First-principles data

[DFT-r2SCAN] BaSnV2O8 [P-3]: bulk modulus = 30 GPa